Calculated properties

We ran LDA on C14H16Cl2N2O6 (#2) (at 1.5 GPa) and found that its calculated bandgap energy is 1.3 eV.
When FrK2Ag3Sb2 (R-3m) is calculated with r2SCAN, the bulk modulus K is 21 GPa.
When Bi2SnO5 (#36) is calculated with HSE06, the strong-absorption onset (α = 10 μm⁻¹) is 4.191 eV, the optical reflectance for 589 nm light is 14.76 %, the index of refraction at 589 nm is 2.248, the extinction coefficient k at 589 nm is 0.000, the index of refraction at 193 nm is 2.192 and the extinction coefficient k at 193 nm is 1.161.
When MgZr4N5 (#71) is calculated with PBEsol, the formation energy is -1.8 eV atom⁻¹.